cubic WMnMoAl (space group F-43m, No. 216) by MACE-MPA-0 (machine-learned potential) → G_Hill 78.37 GPa, Young's modulus E in the Hill approximation 206.4 GPa, c11 269.9 GPa, c12 146.6 GPa, c44 91.99 GPa, ν_VRH 0.317
rhombohedral KSr2O6I (space group R-3, No. 148) by SevenNet-l3i5 (machine-learned potential) → G_Hill 21.69 GPa, Young's modulus E in the Hill approximation 56.64 GPa, c11 104.1 GPa, c12 37.72 GPa, c13 15.71 GPa, c33 93.94 GPa
trigonal HfNb2C3 (space group P-3m1, No. 164) by MACE-MPA-0 (machine-learned potential) → G_Hill 78.86 GPa, Young's modulus E in the Hill approximation 217.5 GPa, ν_VRH 0.379, longitudinal sound velocity vl (polycrystalline) 7.023 km s⁻¹, vt (polycrystal) 3.101 km s⁻¹, θD from the mean sound velocity 437.5 K
rhombohedral Pb3CdSnS5 (space group R3m, No. 160) by PET-OMat-S (machine-learned potential) → G_Hill 20.37 GPa, Young's modulus E in the Hill approximation 54.47 GPa, c11 76.49 GPa, c12 43.91 GPa, c13 44.68 GPa, c33 82.28 GPa
monoclinic Sn3S4Se2 (space group C2/m, No. 12) by rVV10 → G_Hill 18.78 GPa, Young's modulus E in the Hill approximation 47.78 GPa, ν_VRH 0.272
tetragonal Rb4SSe (space group P4/mmm, No. 123) by PBEsol → G_Hill 7.53 GPa, Young's modulus E in the Hill approximation 19.60 GPa, c11 26.12 GPa, c12 13.02 GPa, c13 10.32 GPa
monoclinic BaTaNbO6 (space group Cm, No. 8) by MACE-MPA-0 (machine-learned potential) → G_Hill 39.38 GPa, Young's modulus E in the Hill approximation 101.7 GPa, ν_VRH 0.291, longitudinal sound velocity vl (polycrystalline) 4.820 km s⁻¹, vt (polycrystal) 2.617 km s⁻¹, θD from the mean sound velocity 343.0 K
monoclinic K2TlInI4 (space group P2/m, No. 10) by MACE-MPA-0 (machine-learned potential) → G_Hill 5.61 GPa, Young's modulus E in the Hill approximation 14.65 GPa, ν_VRH 0.307, longitudinal sound velocity vl (polycrystalline) 2.213 km s⁻¹, vt (polycrystal) 1.168 km s⁻¹, θD from the mean sound velocity 108.7 K
orthorhombic La4Se3S3 (space group Pmc21, No. 26) by MACE-MPA-0+D3(BJ) (machine-learned potential) → G_Hill 31.61 GPa, Young's modulus E in the Hill approximation 81.83 GPa, maximum zone-centre vibrational frequency of the computational cell 267.4 cm-1, mixing energy relative to La2S3 and La2Se3 in the Pnma structure 11.88 meV atom⁻¹, ν_VRH 0.294, longitudinal sound velocity vl (polycrystalline) 4.357 km s⁻¹
rhombohedral Mg6BeSe3Te4 (space group R3m, No. 160) by PBEsol → G_Hill 14.02 GPa, Young's modulus E in the Hill approximation 37.90 GPa, c11 64.05 GPa, c12 31.02 GPa, c13 29.08 GPa
Cd2ZrO4 (space group Pbam) by SevenNet-l3i5 (machine-learned potential) → G_Hill 40.44 GPa, Young's modulus E in the Hill approximation 106.9 GPa, ν_VRH 0.322, longitudinal sound velocity vl (polycrystalline) 4.821 km s⁻¹, vt (polycrystal) 2.472 km s⁻¹, θD from the mean sound velocity 345.1 K
arsenopyrite FeAsS, pressurized to 3 GPa by PBEsol → G_Hill 135.6 GPa, Young's modulus E in the Hill approximation 324.8 GPa, ν_VRH 0.198, longitudinal sound velocity vl (polycrystalline) 7.380 km s⁻¹, vt (polycrystal) 4.530 km s⁻¹
tetragonal Mg3SnTe4 (space group P4/mmm, No. 123) by vdW-DF → G_Hill 28.07 GPa, Young's modulus E in the Hill approximation 68.65 GPa, c11 74.04 GPa, c12 28.49 GPa, c13 19.68 GPa, c33 88.05 GPa
Al5As4Sb (space group R3m) by PET-OMAD-S (machine-learned potential) → G_Hill 33.32 GPa, Young's modulus E in the Hill approximation 84.80 GPa, c11 110.3 GPa, c12 39.52 GPa, c13 33.70 GPa, c33 125.0 GPa
Hg3ZnS2Te2 (space group Amm2) by PBEsol → G_Hill 14.78 GPa, Young's modulus E in the Hill approximation 40.45 GPa, maximum zone-centre vibrational frequency of the computational cell 248.2 cm-1, ν_VRH 0.368, longitudinal sound velocity vl (polycrystalline) 3.117 km s⁻¹, vt (polycrystal) 1.422 km s⁻¹
trigonal Ba2SrTiSn2O9 (space group P-3m1, No. 164) by SevenNet-l3i5 (machine-learned potential) → G_Hill 91.78 GPa, Young's modulus E in the Hill approximation 228.5 GPa, c11 274.0 GPa, c12 88.71 GPa, c13 86.22 GPa, c33 271.5 GPa
hexagonal ZrTaAlC (space group P-6m2, No. 187) by PET-MAD-S 1.6 (machine-learned potential) → G_Hill 98.83 GPa, Young's modulus E in the Hill approximation 239.1 GPa, structural energy difference relative to the P63mc form 8.01 meV atom⁻¹, ν_VRH 0.210, longitudinal sound velocity vl (polycrystalline) 5.717 km s⁻¹, vt (polycrystal) 3.465 km s⁻¹
trigonal VTa3Nb2C3 (space group P3m1, No. 156) by PBEsol → G_Hill 115.4 GPa, Young's modulus E in the Hill approximation 299.8 GPa, c11 464.4 GPa, c12 154.8 GPa, c13 131.3 GPa, c33 480.4 GPa
monoclinic Rb2Cs2ThO4 (space group C2/m, No. 12) by PBEsol → G_Hill 11.30 GPa, Young's modulus E in the Hill approximation 27.55 GPa, ν_VRH 0.219, longitudinal sound velocity vl (polycrystalline) 2.370 km s⁻¹, vt (polycrystal) 1.422 km s⁻¹
orthorhombic InGa3Al2N6 (space group Pmm2, No. 25) by PET-OMAD-S (machine-learned potential) → G_Hill 90.68 GPa, Young's modulus E in the Hill approximation 231.9 GPa, ν_VRH 0.279, theoretical Vickers hardness (Hv, empirical model) 13.69 GPa, longitudinal sound velocity vl (polycrystalline) 7.349 km s⁻¹, vt (polycrystal) 4.071 km s⁻¹
tetragonal Ag2CdGeTe4 (space group I-42m, No. 121) by PET-OMAD-S (machine-learned potential) → G_Hill 15.38 GPa, Young's modulus E in the Hill approximation 41.40 GPa, c11 58.55 GPa, c12 39.12 GPa, c13 37.87 GPa, c33 56.68 GPa
trigonal HgZn3STe3 (space group P3m1, No. 156) by GAM → G_Hill 12.98 GPa, Young's modulus E in the Hill approximation 34.64 GPa, c11 48.14 GPa, c12 32.07 GPa, c13 19.65 GPa, c33 76.33 GPa
cubic TiIrRhCu (space group F-43m, No. 216) by PET-OMAD-S (machine-learned potential) → G_Hill 68.30 GPa, Young's modulus E in the Hill approximation 185.9 GPa, c11 261.9 GPa, c12 203.3 GPa, c44 118.9 GPa, ν_VRH 0.361
monoclinic Sc2InAlN4 (space group P2/m, No. 10) by PBEsol → G_Hill 131.5 GPa, Young's modulus E in the Hill approximation 326.9 GPa, ν_VRH 0.243, longitudinal sound velocity vl (polycrystalline) 8.392 km s⁻¹, vt (polycrystal) 4.887 km s⁻¹